We ran DFT-r2SCAN on V4NiGeC2 (space group P-6m2) and found that its width of the energy range where the principal components of Re ε differ in sign is 0.00 eV and its average interband contribution to Im(ε) in the 800–2500 nm range is 49. When Th3AuC (space group Cmcm) is calculated with DFT-r2SCAN, the width of the energy range where the principal components of Re ε differ in sign is 0.00 eV and the average interband contribution to Im(ε) in the 800–2500 nm range is 49. We ran DFT-r2SCAN on Sc11Pd4Al9 (space group Cmmm) and found that its width of the energy range where the principal components of Re ε differ in sign is 0.00 eV and its average interband contribution to Im(ε) in the 800–2500 nm range is 35. When Ca4IrAu (space group C2/c) is calculated with DFT-r2SCAN, the width of the energy range where the principal components of Re ε differ in sign is 0.00 eV and the average interband contribution to Im(ε) in the 800–2500 nm range is 33.